Within PBEsol, rhombohedral ordered CdS0.5Se0.5 (space group R-3m) (remark: doubtful) is found to have a density of states within about 0.2 eV of the Fermi level of 0.126 states/eV per atom.
tetragonal Ni2NBr (space group P-4m2) (at the lattice parameters of Ni2NCl) was studied in r2SCAN, where its density of states within about 0.2 eV of the Fermi level equals 0.627 states/eV per atom and its mean Fermi velocity equals 1.956 10⁵ m/s.